Calculations on a gallium dopant on a tin site (GaSn) in tetragonal SnO with DD-RSH-CAM (remark: an unsure finite-size correction; may be too deep; a charge may not be stable; the host's gap may be too wide; a less sure level; this method missed its lab check) yield a transition level above valence band (+1/0) of 0.03 eV and a transition level below conduction band (+1/0) of 0.47 eV.

Calculations on gaseous Ag(MeCp) (name: (methylcyclopentadienyl)silver) with ωB97M-V without VV10//ωB97X-D3(BJ) (remark: not checked against measurements) yield a mean static electronic polarizability of 16.1 Å³.

Calculations on the reaction Ru(dmbd)(CO)2* + H2 → RuH(CO)2(dmbd·H)* on amorphous Si3N4 with 4.3 NH2 and 4.3 NH per nm², carrying the product of Ru(dmbd)(CO)3 → Ru(dmbd)(CO)2* + CO (1.16 nm² cell, gas at 10 Pa) with transition-state theory on r2SCAN+rVV10 (remark: not checked against measurements; a higher saddle may lie on the way; its edge-sharing tetrahedra may be unusually reactive; one patch of a glass that a learned potential made; the product can fall back, so it assumes a further step that takes 1 s; the slab has a lower form) yield a log10 of the net rate per site in s⁻¹, ignoring competing reactions (150 °C) of -13.1, a log10 of the net rate per site in s⁻¹, ignoring competing reactions (250 °C) of -12.6, a log10 of the net rate per site in s⁻¹, ignoring competing reactions (350 °C) of -12.3 and a log10 of the net rate per site in s⁻¹, ignoring competing reactions (450 °C) of -12.1.

Calculations on the vacancy left by removing one Al atom from the Al/Ni-terminated (110) surface of CsCl-type NiAl (without surface reconstruction) with RPBE (remark: not checked against measurements) yield an effective formation energy (against the bulk, stoichiometric crystal at 300 °C) of 1.35 eV.

With HSE06 ΔSCF on r2SCAN+rVV10 geometries, we obtain for an N atom (in C4H12N2Sn; bonded to 2 C and Sn; accepting an H bond from O) of the adsorbed product of the step O-Sn(NMe2)3* + H → O-Sn(NMe2)2* + HNMe2 (earlier: Sn(NMe2)4 binds at O-H and loses NMe2 as HNMe2) on α-cristobalite SiO2(101) with 4.9 single silanols per nm² (coverage 0.61 per nm²) (remark: not checked against measurements; the product may have lower forms) a core-level N 1s binding-energy shift (relative to N bonded to 2 C and Sn in gaseous Sn(NMe2)4) of 0.35 eV.

Calculations on the hydrogen interstitial (H_i) in hexagonal La2O3 (q = +1) with r²SCAN (remark: such values missed their lab check) yield an initial-state O 1s binding-energy shift from the perfect crystal (mean over 2 atoms 4.7 Å from the defect's centre) of 0.21 eV and an initial-state O 1s binding-energy shift from the perfect crystal (one atom 5.0 Å from the defect's centre) of 0.19 eV.

Calculations on the reaction BuSH → SBu* + H* (by S-H scission; BuSH = butanethiol) on a-InGaZnO4 (6.9 OH/nm²) (1.16 nm² supercell, gas pressure 10 Pa) with transition-state theory on ωB97M-V//r2SCAN+rVV10 (remark: r2SCAN+rVV10 missed its lab check on sticking probabilities; a lower path may exist; one patch of a glass that a learned potential made; the product can fall back, so it assumes a further step that takes 1 s; the slab has a lower form; with estimated vibrations) yield a log10 of the net rate per site in s⁻¹, ignoring competing reactions (150 °C) of 2.3, a log10 of the net rate per site in s⁻¹, ignoring competing reactions (250 °C) of 1.7, a log10 of the net rate per site in s⁻¹, ignoring competing reactions (350 °C) of 0.3 and a log10 of the net rate per site in s⁻¹, ignoring competing reactions (450 °C) of -1.6.

With r²SCAN, we obtain for Th at the Σ5 symmetric tilt grain boundary on the (210) plane with [001] tilt axis in fcc Ir (substituted for the most compressed Ir atom, one solute atom per 0.83 nm² of grain boundary) (remark: this method missed its lab check) a segregation energy from a substitutional site in bulk Ir (negative if bound) of -0.08 eV.

Calculations on gaseous FeCpCl (name: chloro(cyclopentadienyl)iron) with binary-encounter-Bethe (BEB) theory on Hartree-Fock orbitals with an ωB97M-V threshold (remark: not checked against measurements; Hartree-Fock's electronic state may differ from DFT's) yield a total electron-impact ionization cross section at 10 eV of 0.276 Å², a total electron-impact ionization cross section at 12 eV of 1.00 Å², a total electron-impact ionization cross section at 15 eV of 2.72 Å², a total electron-impact ionization cross section at 20 eV of 6.09 Å², a total electron-impact ionization cross section at 30 eV of 11.1 Å² and a total electron-impact ionization cross section at 50 eV of 15.3 Å².

With r2SCAN+rVV10//rev-vdW-DF2, we obtain for the reaction CH2CCHC* → CHCCHC* + H* on Rh(111) (remark: the same calculation in rev-vdW-DF2 missed its lab check; the slab's lower magnetic state isn't used) an activation barrier from the adsorbed reactant of 0.70 eV.

With r²SCAN, we obtain for the C-decorated Σ3(110) twist GB in bcc-Mo (interstitial solute, 2.37×10¹⁴ atoms/cm²) a shortest C-Mo distance of 2.05 Å, a Bader charge of the C solute of -1.56 e and an expansion normal to the boundary, relative to the clean one of 0.13 Å.

Calculations on an F atom (bonded to Ta; accepting an H bond from O; one of 5 alike) of intact adsorbed TaF5 on hydroxylated α-Al2O3(0001) surface with 15.3 bridging OH groups per nm² (surface coverage 0.73 nm⁻²) with r2SCAN on r2SCAN+rVV10 geometries (remark: a bond of the surface opens) yield a Bader charge of F (ground state) of -0.67 e, a Bader charge of F (with the core hole, counting its charge) of 0.04 e, an adsorbate's gain of Bader electrons with the core hole (which overstates the charge transfer) of 0.13 and a range of the initial-state F 1s shifts over the like atoms (highest less lowest) of 0.13 eV.

With HSE06 on r2SCAN geometries, we obtain for a Ga atom (neighbours O at 1.83, 1.90, 1.95 and 2.32 Å; nearest metal Zn at 2.48 Å; 1.93 Å from the defect) with the most spin in its sphere at an O vacancy (charge +1; the missing O was bonded to 1 In, 1 Ga and 2 Zn; nearest metals Ga at 1.9 Å, Zn at 2.2 Å, Zn at 2.2 Å, In at 2.4 Å and In at 3.5 Å) in amorphous mixed oxide of indium, gallium and zinc in the atomic proportions 3:2:1 (remark: a learned potential made the glass; it may ionize in a larger cell; this form is never the stable one in HSE06) a net s spin on the atom (in its PAW sphere) of 0.071 electrons, a net p spin on the atom (in its PAW sphere) of 0.087 electrons and a net d spin on the atom (in its PAW sphere) of 0.018 electrons.

With HSE06, we obtain for N on O's site in cubic Y2O3 (Ia-3) (charge 0, spin 1/2, about C1 symmetry, nucleus: Y with 5 O at 2.26 to 2.32 Å and 1 N at 2.29 Å, 2.29 Å from the atom with the most spin) (remark: the isotropic part lacks core polarization) an isotropic ⁸⁹Y hyperfine coupling a of 8.07 MHz and an axial ⁸⁹Y hyperfine coupling b (A∥ = a + 2b) of -0.21 MHz.

Calculations on the aqueous cleavage of the Si-N bond of Si(NH2)2-NH in the ring Si(NH2)2NH(SiH2NH)2 (a cluster model of silicon nitride) by HF with H3O⁺ (explicit solvation by 3 extra waters, 1 molar etchant in preassociated form, associative channel) with r2SCAN-D4/SMD//B3LYP-D4 (remark: this method missed its lab check) yield a Gibbs energy of the reactant complex relative to the separated reactants (25 °C) of -31.3 kJ/mol, a Gibbs energy of the first transition state relative to the separated reactants (Si-F forms, 25 °C) of -17.5 kJ/mol, a Gibbs energy of the first intermediate relative to the separated reactants (adduct, 25 °C) of -82.0 kJ/mol, a Gibbs energy of the second transition state relative to the separated reactants (Si-O forms, 25 °C) of -62.7 kJ/mol, a Gibbs energy of the second intermediate relative to the separated reactants (adduct, 25 °C) of -82.9 kJ/mol and a Gibbs energy of the third transition state relative to the separated reactants (2 H transfers, 25 °C) of -69.2 kJ/mol.

With ωB97M-V/C-PCM//B3LYP-D4, we obtain for aqueous-phase Al–O bond scission by HF2⁻ in the aluminum silicate model cluster [Al(OH)3-OSi(OH)3]⁻ (3 extra explicit H2O, [etchant] = 1 M, incoming ligand coordinates to the metal first) (remark: this method missed its lab check; continuum solvation is poor at so high a charge; the metal has fewer neighbors than in many solids, so may react far more easily than its film; the metal may hold too few waters; ωB97M-V's barriers on metals are below measured ones; forms with a further bridge, which can be much lower, were left out) a Gibbs energy barrier at 25 °C (largest rise from the reactants or any minimum reached first) of 43.8 kJ/mol and a log10 of the Eyring rate per bond in s⁻¹ (25 °C, 1 mol/L of etchant) of 5.1.

Calculations on wurtzite Ga0.75Sc0.25N doped with 16.7% Lu on the cation sites (σ = 0, monodomain, single SQS configuration, Ga28Sc12Lu8N48) with r2SCAN+rVV10 (remark: this method missed its lab check) yield a piezoelectric constant d33 of 24.8 pm/V, a piezoelectric constant d31 of -9.3 pm/V, a piezoelectric constant d15 of -3.2 pm/V and a piezoelectric constant d33,f of a clamped film (along c) of 12.34 pm/V.

With DLPNO-CCSD(T)/CBS//B3LYP-D4 plus ωB97M-V/SMD solvation, we obtain for F⁻-induced Si–N bond scission in Si(OH)F2-NHSiH3 (a cluster representing silicon nitride) in water (with 3 extra explicit water molecules and 1 M etchant, via an associative route other than the lowest route identified) (remark: this method missed its lab check; ωB97M-V's Si-N barriers are far below those from measured etch rates) a Gibbs energy barrier at 25 °C (largest rise from the reactants or any minimum reached first) of 68.5 kJ/mol.

Calculations on an interface-adjacent O vacancy in the Al2O3/In0.5Ga0.5As(001) heterostructure with a cation-terminated In0.5Ga0.5As surface (0.1 Å into the In0.5Ga0.5As from interface 1, the upper cation-terminated (001) face of In0.5Ga0.5As against Al2O3, total charge 0, reaction: the O vacancy + H2 → 2 H on its cations) with RPBE (remark: one path at one site in one model; an end point may not be fully relaxed; not checked against measurements) yield an energy of the initial state relative to the neutral site alone and H2 in the gas of 0.29 eV and an energy of the transition state relative to the neutral site alone and H2 in the gas of 2.32 eV.

With rev-vdW-DF2//r2SCAN+rVV10, we obtain for the Cl adatom on the clean buckled-dimer Ge(100)-p(2×2) surface (coverage of 0.78 nm⁻²) (remark: the same calculation in r2SCAN+rVV10 missed its lab check) an adsorption energy (negative if bound) of -3.20 eV and an adsorption energy (against half a free Cl2 molecule) of -1.78 eV.

Calculations on the gas-phase dissociative electron attachment e⁻ + MoBr2 → MoBr⁻ + Br with r2SCAN-D4//ωB97X-D3(BJ) (remark: not checked against measurements) yield a thermochemical threshold energy at 0 K of 2.06 eV.

Calculations on a single NH3 molecule on a suspended graphene membrane with one hydrogen-passivated pore (six atoms of one ring removed, 6 edge sites, one H per site) with RPBE-D3(0) on r2SCAN+rVV10 geometries (remark: r2SCAN+rVV10 missed its lab check on the few such cases measured) yield an adsorption energy (in its physisorption well, negative if bound) of -0.380 eV.

With ωB97M-V//r2SCAN+rVV10, we obtain for the reaction BCl3(g) → BCl2* + Cl* (dissociative adsorption) at neighbouring atoms of two dimers in one row (bare Si and bare Si) on Si(001)-(2×1) with all other surface sites capped by H (2.36 nm² supercell) (remark: not checked against measurements) a reaction energy (from the separated reactants to the product) of -2.95 eV.

With ωB97M-V//ωB97X-D3(BJ), we obtain for anion dissociation (RhCl3⁻ → RhCl2⁻ + Cl, gas phase) (remark: not checked against measurements; a ground state's spin is unsure) a dissociation energy at 0 K of 2.80 eV.

With r2SCAN+rVV10, we obtain for wurtzite Al0.67Sc0.33N with O on 12.5% of the anion sites and compensating vacancies on 4.17% of the cation sites (stress-free, one quasi-random Al30Sc16N42O6 cell, single domain) (remark: not checked against measurements) an elastic constant C11 of 279 GPa, an elastic constant C12 of 140 GPa, an elastic constant C13 of 117 GPa, an elastic constant C33 of 187 GPa and an elastic constant C44 of 95 GPa.

Calculations on an O atom (bonded to 2 In and 1 Ga; 2.83 Å from the defect) at an O vacancy holding two H (charge +2; as one H on metal and a hydroxyl; the missing O was bonded to 1 In and 3 Zn; nearest metals Zn at 1.7 Å, Zn at 2.2 Å, Zn at 2.2 Å, In at 2.5 Å and Zn at 3.0 Å) in amorphous mixed oxide of indium, gallium and zinc in the atomic proportions 2:1:3 with LAK on r2SCAN geometries (remark: such values missed their lab check; a learned potential made the glass) yield a quadrupole coupling C_Q of ¹⁷O of 2.66 MHz.

Calculations on Sc at the Σ5 symmetric tilt grain boundary on the (310) plane with [001] tilt axis in fcc Cu (one solute per 0.81 nm² of boundary area) with RPBE (remark: only its sign in r2SCAN was checked against measurements) yield a Rice-Wang change in the work of separation per solute atom (negative if embrittling) (solute at its most stable site on either fracture surface) of 0.81 eV.

With ωB97M-V/SMD//B3LYP-D4 with no outer waters, we obtain for the aqueous [TiOF(H2O)4]⁺ ion (distorted octahedral coordination, spin singlet) a HOMO energy of -11.603 eV, a LUMO energy (may be a diffuse state) of 0.438 eV, a continuum solvation energy of -418.2 kJ/mol and a dipole moment (about the center of mass) of 15.43 D.

Calculations on the boron interstitial (B_i) in 4H-SiC (P63mc) (4H phase, defects with charge +1, ignoring phonon scattering by free carriers, mean over crystal directions) with r2SCAN + T-matrix and Boltzmann transport (remark: this method missed its lab check on dopants that give free carriers; the defect's scattering is probably a little low) yield a threshold defect concentration (lowering the lattice thermal conductivity at 300 K by 10%) of 1e+19 cm⁻³ and a threshold defect concentration (lowering the lattice thermal conductivity at 300 K by 50%) of 2.5e+20 cm⁻³.

Calculations on the gas-phase ion-pair formation e⁻ + SeMe(SiH3) → SeMe⁻ + SiH3⁺ + e⁻ with B2GP-PLYP-D3(BJ)//ωB97X-D3(BJ) (remark: not checked against measurements) yield a thermochemical threshold energy at 0 K of 9.46 eV.

Calculations on the reaction Hf(NMe2)4 → Hf(NMe2)3* + NMe2* (Hf(NMe2)4 = tetrakis(dimethylamido)hafnium) on adsorbate-free amorphous HfO2 (1.19 nm² supercell, gas pressure 10 Pa) with transition-state theory on r2SCAN+rVV10 (remark: this method missed its lab check on sticking probabilities; one patch of a glass that a learned potential made; other bonds change too; the adsorbed molecule has a nearly broken bond) yield a log10 of the net rate per site in s⁻¹, ignoring competing reactions (150 °C) of 4.1, a log10 of the net rate per site in s⁻¹, ignoring competing reactions (250 °C) of 4.1, a log10 of the net rate per site in s⁻¹, ignoring competing reactions (350 °C) of 4.0 and a log10 of the net rate per site in s⁻¹, ignoring competing reactions (450 °C) of 4.0.

With scalar-relativistic Hartree-Fock, we obtain for an isolated system of one neutral silver atom and one neutral mercury atom (lowest-energy state found, classical scattering from the repulsive branch, as a function of c.m. collision energy) (remark: not checked against measurements) a momentum-transfer cross section (at 100 eV) of 5.85 Å², a momentum-transfer cross section (at 300 eV) of 3.77 Å², a momentum-transfer cross section (at 1000 eV) of 2.15 Å² and a momentum-transfer cross section (at 3000 eV) of 1.21 Å².